Q: What does ωB97M-V/SMD//B3LYP-D4 give for the reaction of H2O2 with VO(OH)2–OVO(OH)2 (model compound for V2O5) in water that cleaves the V–O linkage but not the reagent's O–O bond (3 additional explicit water molecules, 1 M etchant, pathway in which the metal first binds the incoming group) (remark: this method missed its lab check; the metal has fewer neighbors than in many solids, so may react far more easily than its film; the metal may hold too few waters; ωB97M-V's barriers on metals are below measured ones; forms with a further bridge, which can be much lower, were left out)?
A: The ΔE‡_elec(gas) contribution to ΔG‡ (25 °C) is -24.9 kJ/mol, the implicit solvation contribution to the free energy barrier at 25 °C is 3.7 kJ/mol, the ΔZPVE term in ΔG‡ (25 °C) is 9.3 kJ/mol, the thermal contribution to the activation enthalpy (excluding zero-point energy) at 25 °C is -1.3 kJ/mol and the entropy correction (-TΔS) to the Gibbs activation energy at 25 °C is 55.6 kJ/mol.

Task: estimate the G0W0@ωB97X-D3(BJ)//ωB97X-D3(BJ) result for gaseous TaF5(thf) (name: pentafluoro(tetrahydrofuran)tantalum) (remark: not checked against measurements).
Answer: binding energy of occupied level 13, counted from the highest, with levels of like energy grouped 16.4 eV, binding energy of occupied level 14, counted from the highest, with levels of like energy grouped 16.7 eV, binding energy of occupied level 15, counted from the highest, with levels of like energy grouped 16.9 eV, binding energy of occupied level 16, counted from the highest, with levels of like energy grouped 18.4 eV, binding energy of occupied level 17, counted from the highest, with levels of like energy grouped 18.7 eV and binding energy of occupied level 18, counted from the highest, with levels of like energy grouped 21.1 eV

Task: estimate the HISS result for a Ge vacancy near the interface of SiO2 on Ge(001) (3.4 Å into the Ge from interface 1, at a site bonded to 4 Ge) (remark: one site in one model; not converged with the cell's size; the same calculation in HSE06 missed its lab check).
Answer: defect level (-1/-2) above E_V of germanium 0.38 eV

Task: estimate the r2SCAN+rVV10 result for the ligand transfer F* + AlCl(CH3)2 → Cl* + AlF(CH3)2, which hands Cl to a top Hf atom (originally bonded to 5 F and 3 O) on m-HfO2(-111) fluorinated to 18.3 F per nm² (in-plane supercell area: 1.31 nm2) (remark: not checked against measurements; the ligand ends on another atom; the starting site has a lower form; the surface is metastable, as it has a lower form).
Answer: ΔE_reaction, most strongly bound state found to noninteracting products 1.85 eV

Q: What does DFT-HSE06 give for an O-substituted N dangling bond with two Si back-bonds near the Si3N4/polar GaN interfaces (2.5 Å inside the a-Si3N4 layer, measured from interface 2 with the N-face (000-1) of GaN) (remark: one site in one model; its depth differs with its charge)?
A: The total spin moment in charge state 0 is 0.00 μB, the shortest bond distance from the O atom, to a neighbouring Si, charge state 0 is 1.551 Å and the IAO atomic charge of O for the defect in charge state 0 is -1.01 e.

Task: estimate the DD-PBE0 on HSE06 geometries result for the N_i–Si_Ga complex in α-gallium nitride (charge +1, spin 1/2, about Cs symmetry, nucleus: N with 1 N at 1.35 Å, 1 Si at 1.69 Å and 1 Ga at 1.94 Å, part of the defect, 1.35 Å from the atom with the most spin).
Answer: a_iso(¹⁴N) 4.94 MHz, nitrogen-14 anisotropic hyperfine parameter (A∥ − a)/2 9.32 MHz, C_Q(¹⁴N) -5.31 MHz and site spin magnetisation (Voronoi-cell integration) 0.157 electrons

Task: estimate the r2SCAN+rVV10 result for Hf_Al in ordered Ga0.5Al0.5Sb (space group P-4m2, No. 115) (alloy with ordered site occupancies).
Answer: Bader charge of the Hf atom in charge state +1 1.60 e and Bader charge of the Hf atom in charge state 0 1.46 e

Task: estimate the transition-state theory with Eckart tunneling on ωB97M-V//ωB97X-D3(BJ) result for the gas-phase ligand transfer Cu(acac)2 + SiCl4 -> Cu(acac)Cl + SiCl3OC(CH3)(CHC(CH3)(O)) (acac: acetylacetonate) (remark: not checked against measurements).
Answer: log10 P_rxn (per collision, T = 100 °C, high-pressure limit) -11.8, log10 P_rxn (per collision, T = 200 °C, high-pressure limit) -10.6, log10 P_rxn (per collision, T = 300 °C, high-pressure limit) -9.8 and log10 P_rxn (per collision, T = 400 °C, high-pressure limit) -9.3

Task: estimate the DFT-r2SCAN result for an O atom (bonded to 1 In, 1 Ga and 1 Zn; 2.96 Å from the defect) at an O vacancy (charge +2; the missing O was bonded to 1 Ga and 3 Zn; nearest metals Zn at 2.0 Å, Zn at 2.5 Å, Zn at 2.8 Å, Zn at 2.8 Å and Ga at 3.0 Å) in a-InGaZnO (In:Ga:Zn = 1:3:6) (remark: not checked against measurements; a learned potential made the glass; includes a lasting rearrangement of the glass; without the cell's charged background, about 0.2 eV higher per unit of positive charge; with the core hole its sign may differ).
Answer: ΔE_B(O 1s, initial state) with respect to the pristine-film O average -0.20 eV and initial-state contribution to the O 1s binding energy shift, referenced to the same atom with no defect present -0.11 eV

Task: estimate the DFT-r2SCAN result for zirconium at the (11-24)[1-100] symmetric tilt grain boundary in hcp ruthenium (area per solute atom of 0.65 nm²) (remark: not checked against measurements; the host has moments that may be an artifact).
Answer: free surface segregation energy E_seg (bulk Ru substitutional reference, most stable site on either fracture surface, exothermic negative) -1.92 eV

Q: What does rev-vdW-DF2 give for the band of the antisymmetric Zn-O stretch of O bonded to Al and two Zn (one mode per cell) at the reacting site after the step O-AlCl2* + H2O → O-AlCl(OH)* + HCl (earlier: AlCl3 monomer binds at O-H and loses Cl as HCl) on amorphous InGaZnO4 with 6.9 OH per nm² (1.2 nm² cell) (remark: not checked against measurements; one small patch, and a learned potential made the glass; the product may have lower forms)?
A: The IR intensity per cell from the dynamic dipole normal to the surface is 1.1 km/mol.

Q: What does r2SCAN-D4//ωB97X-D3(BJ) give for the gas-phase ion-pair formation e⁻ + Hf(NHtBu)(OMe)3 → Hf(OMe)3⁻ + NHtBu⁺ (rearranged) + e⁻ (remark: not checked against measurements)?
A: The thermochemical threshold at 0 K is 8.88 eV.

Task: estimate the optB88-vdW//rev-vdW-DF2 result for the reaction SiH3CH3* → CH3* + SiH3* on Si-terminated CoSi2(111) precovered with 5.4 CH3 per nm² (1.12 nm² cell) (remark: the same calculation in rev-vdW-DF2 missed its lab check on clean surfaces' barriers; the surface itself rearranges; the layer rearranges into a lower form than its reference).
Answer: reverse activation energy relative to the separately adsorbed products 2.62 eV

Task: estimate the r2SCAN on HSE06 geometries result for Sc on Zr's site in monoclinic ZrO2 (space group P21/c) (charge 0, spin 1/2, about C1 symmetry, nucleus: Zr with 7 O at 2.05 to 2.26 Å, 2.26 Å from the atom with the most spin) (remark: a lower, rearranged state exists; the isotropic part lacks core polarization; in a test radical the isotropic part was over 25% off the all-electron value).
Answer: Zr-91 spin-dipolar hyperfine constant A_dip (A∥ = A_iso + 2A_dip) 0.49 MHz

Task: estimate the ωB97M-V/SMD//B3LYP-D4 result for the aqueous oxidation of the Si-Ge bond of Si(GeH3)3-GeH3 (a cluster model of SiGe) by ClO⁻ (3 further explicit waters, etchant at 1 mol/L, one-step oxidation) (remark: this method missed its lab check; the change with temperature is unreliable; only the oxidant's O transfer was searched, and its Cl transfer may be much faster; ωB97M-V's barriers for Ge and SiGe are far above those from measured etch rates).
Answer: activation free energy at 80 °C (largest rise from the reactants or any earlier minimum) 85.3 kJ/mol and log10 of the Eyring rate constant per bond (s⁻¹) at 80 °C and 1 M etchant 0.2

Q: What does DFT-r2SCAN give for arsenic solute at the Σ5 (310)[001] coincidence-site-lattice symmetric tilt boundary in bcc molybdenum (substitutional at the most compressed Mo site, one solute per 0.78 nm²) (remark: this method missed its lab check)?
A: The impurity segregation energy with respect to the substitutional position in bulk Mo (negative = attractive) is -0.08 eV.

Task: estimate the RPBE//rev-vdW-DF2 result for the reaction Ni(CH2CHCH2)(Cp)* → Ni(CH2CHCH2)* + (Cp)* on Ni/Si-terminated NiSi(111) precovered with 2.6 N(CH3)2 per nm² (1.16 nm² cell) (remark: the barrier may be too high, as the path starts above the reactants' lowest state; the layer rearranges into a higher form than its reference, and a lower one may exist; any barrier to entering the layer is left out).
Answer: E_TS relative to the gas-phase reactant 1.78 eV

Q: What does PBEsol (partly with r2SCAN force constants) + T-matrix and Boltzmann transport give for P_Se in cubic zinc selenide (1×10²⁰ cm⁻³ of defects in the -1 charge state, neglecting phonon-carrier scattering) (remark: the same calculation in r2SCAN missed its lab check on dopants that give free carriers)?
A: The lattice thermal conductivity κ_L at 300 K in the mass-only approximation for defect scattering is 17.3 W/(m·K).

Task: estimate the DFT-HSE06 result for the S_O–N_O complex in beta-gallium(III) oxide (charge 0, spin 1/2, on the O site with 3 Ga at a mean 1.91 Å and the O site with 3 Ga at a mean 1.87 Å, about C1 symmetry, nucleus: Ga with 2 O at 1.82 to 1.84 Å, 1 N at 1.86 Å and 1 S at 2.19 Å, 1.86 Å from the atom with the most spin) (remark: this charge is never the stable one; the isotropic part lacks core polarization).
Answer: principal value of A(⁶⁹Ga) closest to zero -126 MHz, ⁶⁹Ga principal hyperfine coupling constant (second largest in magnitude) -133 MHz and principal value of A(⁶⁹Ga) with the greatest magnitude -135 MHz

Q: What does ωB97M-V//ωB97X-D3(BJ) give for the gas-phase dissociative ionization e⁻ + Ru(NMe2) → Ru + NMe2⁺ (rearranged) + 2 e⁻ (remark: not checked against measurements; an atom's spin-orbit lowering may be too small)?
A: The thermochemical threshold at 0 K is 8.09 eV.

Q: What does DFT-r2SCAN give for an O atom (bonded to 1 In and 3 Zn; 2.41 Å from the defect) at an O vacancy holding one H (charge -1; as H on metal; the missing O was bonded to 3 In and 1 Zn; nearest metals In at 1.6 Å, In at 2.0 Å, Zn at 2.3 Å, In at 2.7 Å and In at 3.6 Å) in amorphous InZnO_x (In/Zn = 1/3) (remark: not checked against measurements; a learned potential made the glass; it may ionize in a larger cell; metals trap two of the electrons, and in HSE06 such forms are almost never as stable as charge +1; without the cell's charged background, about 0.2 eV higher per unit of positive charge; with the core hole its sign may differ)?
A: The ΔE_B(O 1s, initial state) with respect to the pristine-film O average is -0.31 eV and the initial-state contribution to the O 1s binding energy shift, referenced to the same atom with no defect present is -0.20 eV.

Q: What does RPBE give for diffusion of the Cu vacancy along the coincidence interface of Al-terminated θ-CuAl2(001) with Ta-terminated WC-type TaN(0001) (3:15 lattice match, 15° rotation, strains of 0.1% and -3.7% in TaN) (remark: the same calculation in r2SCAN missed its lab check; an idealized interface)?
A: The E_seg relative to the same defect in bulk CuAl2 (negative = bound) is -0.52 eV.

Q: What does r2SCAN on r2SCAN+rVV10 geometries give for Mn-doped 2H-WSe2 (P63/mmc) with 4.17% of W sites substituted (6.7×10²⁰ cm⁻³) (bulk layered crystal, periodic neutral dopants, undoped r2SCAN+rVV10 lattice, site symmetry mm2, no SOC) (remark: not checked against measurements; another form is close in energy, and other methods may prefer it)?
A: The magnetic moment per dopant atom is 1 μB, the atom-resolved magnetic moment M(Mn) is 2.42 μB and the magnetic moment on the atoms neighboring Mn is -0.41 μB.

Q: What does r2SCAN ΔSCF on r2SCAN+rVV10 geometries give for a C atom (in C5HF6O2; bonded to 3 F and C; one of 2 alike) of reacted hexafluoroacetylacetone (enol) (split into C5HF6O2 (on N and Si) and H (on N)) on bare β-Si3N4(0001) (coverage 0.67 per nm²) (remark: not checked against measurements; the surface is metastable, as it has a lower form; other products may be lower)?
A: The ΔBE(C 1s) relative to the C bonded to 3 F and C in gaseous hfacH, average of 2 such atoms is -1.78 eV, the initial-state part of the C 1s shift (relative to C bonded to 3 F and C in gaseous Hhfac, a mean over 2 such atoms) is -0.56 eV and the final-state (screening) part of the C 1s shift (relative to C bonded to 3 F and C in gaseous Hhfac, a mean over 2 such atoms) is -1.22 eV.

Task: estimate the DFT-HSE06 result for the H_i–Zn_Ga complex in zinc-blende gallium phosphide (charge -1, spin 1/2, about Cs symmetry, nucleus: P with 4 Ga at 2.36 to 2.38 Å, 2.38 Å from the atom with the most spin) (remark: this charge is never the stable one).
Answer: site spin magnetisation (Voronoi-cell integration) 0.054 electrons, spin-up minus spin-down s occupation in the atom's PAW sphere 0.006 electrons, local p-channel spin population (PAW-sphere projection) 0.020 electrons and atomic d spin population ρ_d (PAW sphere) 0.003 electrons

Q: What does r2SCAN on r2SCAN+rVV10 geometries give for a surface Ti atom (bonded to 5 O, and to N of the adsorbate; 1.6 Å below the adsorbate-free surface's top heavy atom) beside intact adsorbed HNMe2 on TiO2(001) (anatase, hydroxylated, terminal OH at 4.7 nm⁻²) (adsorbate coverage of 0.78 per nm²) (remark: the real surface's full reconstruction is left out; at best metastable, as a reacted form is lower)?
A: The ground-state Bader charge of Ti is 2.31 e and the Bader charge of Ti with the core hole (hole charge included) is 2.10 e.

Q: What does a mean-field microkinetic model on r2SCAN+rVV10//rev-vdW-DF2 (worse than guessing on published processes) give for thermal ALD of NiAl on Al-terminated NiAl(100) from Ni(Me-amd)2, then Al(CH3)3 (doses: 10 Pa for 2 s then 100 Pa for 10 s, with 5 s purges, Me-amd: N,N'-dimethylacetamidinate) (remark: this model missed its lab check; growth from the precursor alone may be false; the precursor already loosens a ligand as it lands; the model has no sink for the precursor's carbon, so any that stays limits growth; no growth of NiAl, with solid C favoured; that may be false, as this functional puts deposition too far uphill; not yet steady)?
A: The net Al loading per cycle at T = 200 °C is 0.013 atoms/nm² and the net Ni loading per cycle at T = 200 °C is 0.00 atoms/nm².

Task: estimate the RPBE on rescaled r2SCAN geometries result for N bound to the Al vacancy in niobium trialuminide (space group I4/mmm, No. 139) (lowest-energy Al site) (remark: not checked against measurements).
Answer: base-10 logarithm of the number of vacancies per host atom needed to bind half of the nitrogen atoms at 100 °C -17.9, base-10 logarithm of the number of vacancies per host atom needed to bind half of the nitrogen atoms at 400 °C -10.3 and base-10 logarithm of the number of vacancies per host atom needed to bind half of the nitrogen atoms at 800 °C -6.8

Q: What does optB88-vdW//rev-vdW-DF2 give for Ir(hfac)(CO)2 adsorbed on Ir(211) precovered with 7.7 NH per nm² (1.82 nm² cell, hfac: hexafluoroacetylacetonate) (remark: the same calculation in rev-vdW-DF2 missed its lab check on clean surfaces; an adsorbed state may be short-lived; it may split as it lands)?
A: The E_ads (negative if bound) is -1.76 eV.

Task: estimate the DFT-r2SCAN result for a substrate-free layer, 1.19 nm thick, parallel to the (101) plane of molybdenum disilicide (space group I4/mmm, No. 139) (atomic layers: 12, termination: Si on Mo (both surfaces), as-cut outer layer spacing: 0.99 Å, adsorbate: N (ordered, top surface, 7.4 atoms/nm²), temperature: 300 K, current direction: [010], projection: atomic spheres) (remark: partly reconstructed from the ideal cut).
Answer: relative contribution of atomic layer 12 from the top (silicon) to the ballistic conductance 6.4 %

Q: What does rev-vdW-DF2//r2SCAN+rVV10 give for the reaction Si2H6(g) → SiH3* + SiH3* (dissociative adsorption) at the two atoms of one dimer (bare As and bare As) on clean AlAs(001) with the β form of the centred (4×4) reconstruction (dimer in the middle of its block, 1.28 nm² surface cell) (remark: not checked against measurements)?
A: The pre-reaction adsorption energy (negative = energetically favorable) is -0.34 eV.

Q: What does DFT-HSE06 give for the F_i–In_Ge complex in diamond-cubic germanium (space group Fd-3m, No. 227) (lowest-energy configuration for each charge state) (remark: the pair may not be bound)?
A: The lowest principal elastic dipole moment at charge -2 and E_F = E_v (positive sign: defect expands the lattice) is 7.9 eV, the intermediate principal value of the elastic dipole tensor (positive = expansive) for charge state -2, Fermi level at the VBM is 9.4 eV and the highest elastic dipole principal value for the defect with charge -2, Fermi level at the top of the valence band (expansion positive) is 9.4 eV.